Computed values

Compound  Space group  Case  Functional  Remark  Surface energy [J/m²]
strontium ruthenium rhodium phosphide SrRuRhP<sub>2</sub>  I-4m2, no. 119  (100)-oriented surface, 3.9 Å film  r²SCAN+SOC  doubtful: it includes the strain energy of another functional's geometry  1.4
bismuth gallium selenide BiGaSe<sub>3</sub>  P2<sub>1</sub>/m, no. 11  (010)-oriented surface, 15.6 Å film  DFT-LDA  doubtful: it includes the strain energy of another functional's geometry  0.2
Ti4CoCu3  I4mm  (100) surface, 8.6 Å film  GGA-PBEsol  -  1.9
monoclinic NaSbS<sub>2</sub>  -  (001)-oriented surface, 5.7 Å film  PET-OMAD-S+D3(BJ) (machine-learned potential)  -  0.5
Mg2YAu  Cmcm  (110) surface, 12.1 Å film  r²SCAN+SOC  doubtful: it includes the strain energy of another functional's geometry  1.2
Co-Pt-Ni-Al compound Co<sub>2</sub>PtNi<sub>3</sub>Al<sub>6</sub>  P2/m, no. 10  (100)-oriented surface, 12.2 Å film  HSE  doubtful: it includes the strain energy of another functional's geometry  1.9
Fe-Co-Al compound FeCoAl<sub>2</sub>  Fm-3m, no. 225  (110)-oriented surface, 4.0 Å film  GGA-PBEsol  -  2.3
Pt-Ni compound PtNi<sub>4</sub>  I4/m, no. 87  (110)-oriented surface, 8.0 Å film  DFT-LDA  doubtful: it includes the strain energy of another functional's geometry  2.8
IrCo4Ni3  P3m1  (11-20) surface, 5.1 Å film  GGA-PBEsol  -  2.8
Y2ScCu3  P4/mmm  (101) surface, 12.7 Å film  r²SCAN  -  1.5
W-Pt-Au compound WPtAu  P4/nmm, no. 129  (001)-oriented surface, 12.3 Å film  vdW-DF3-opt2  doubtful: it includes the strain energy of another functional's geometry  1.1
strontium copper nickel fluoride SrCuNiF<sub>6</sub>  C2, no. 5  (100)-oriented surface, 5.4 Å film  MACE-MPA-0 (machine-learned potential)  -  0.4
scandium zirconium phosphide Sc<sub>5</sub>ZrP<sub>6</sub>  C2/m, no. 12  (010)-oriented surface, 11.1 Å film  r²SCAN  -  1.6
tantalum ruthenium silicide TaRu<sub>5</sub>Si<sub>4</sub>  P4/mmm, no. 123  (110)-oriented surface, 6.2 Å film  HSE  doubtful: it includes the strain energy of another functional's geometry  2.2
Zr-Ti-Ir compound Zr<sub>5</sub>Ti<sub>4</sub>Ir<sub>4</sub>  I4/m, no. 87  (101)-oriented surface, 11.9 Å film  GGA-PBEsol  -  2.1
MnFe3PtNi3  Imm2  (010) surface, 9.0 Å film  HSE  doubtful: it includes the strain energy of another functional's geometry  1.9
Rh-In compound RhIn<sub>2</sub>  I4/mcm, no. 140  (101)-oriented surface, 10.7 Å film  MACE-MPA-0 (machine-learned potential)  -  0.8
Ti-In compound TiIn  Pmma, no. 51  (100)-oriented surface, 9.7 Å film  r²SCAN+SOC  -  1.2
Pb<sub>2</sub>SnSSe<sub>2</sub>  Imm2, no. 44  (100)-oriented surface, 8.5 Å film  MS-PBEl  doubtful: it includes the strain energy of another functional's geometry  0.2
barium zinc chloride BaZnCl<sub>4</sub>  Pbcn, no. 60  (001)-oriented surface, 3.4 Å film  r²SCAN  -  0.2
Sr-Mg-Ga compound SrMg<sub>4</sub>Ga<sub>2</sub>  Cmmm, no. 65  (100)-oriented surface, 9.0 Å film  GGA-PBEsol  -  0.9
lead cadmium sulfide Pb<sub>3</sub>CdS<sub>4</sub>  Imm2, no. 44  (100)-oriented surface, 6.1 Å film  SG4  doubtful: it includes the strain energy of another functional's geometry  0.6
HfTiNbSn  P4mm  (110) surface, 12.3 Å film  r²SCAN+SOC  doubtful: it includes the strain energy of another functional's geometry  1.6
PdAsO<sub>4</sub>  I4<sub>1</sub>md, no. 109  (110)-oriented surface, 9.2 Å film  DFT-LDA  doubtful: it includes the strain energy of another functional's geometry  0.9